Fe₇MnB₄ in Cmm2, No. 35, +2.4% (001) biaxial strain by DFT-PBEsol -> average volume per atom 8.9 Å³/atom
Ni₂LiNaO₃ in P2₁2₁2₁, No. 19 by PBE+U -> lattice parameter a 6.075 Å, lattice constant b 6.115 Å, c 8.700 Å